[r²SCAN] Y3GaSi3 in Imm2, neutral Ga-on-Si antisite (3-fold site), 35-atom cell, from the pure elements: formation enthalpy = -0.2 eV
[HSE06] Y2IrRh in Fm-3m, Pt substituting for Ir, 1 in 8: near-Fermi-level density of states (DOS, window half-width ≈ 0.4 eV) = 0.320 states/eV per atom